{"compound": "tetragonal SrWO₄", "system": "point defect Li_{Sr}", "method": "r2SCAN with HSE06 band edges", "emission width at 300 K (electron capture at charge 0) [eV]": 0.65}